Nb3Si4Zr in Pmm2, No. 25 by PET-OMAD-S (machine-learned potential) → bulk elastic modulus 151 GPa
F6K3Mo in Fm-3m, No. 225 by HSE06@PBE → calculated band gap 3.00 eV